First-principles data

Cs2NaLiSiO4 (space group P1) | DFT-PBEsol (remark: doubtful: it includes the strain energy of another functional's geometry) | energy of mixing from Cs2Li2SiO4 and Cs2Na2SiO4 in the P-1 structure 17.99 meV/atom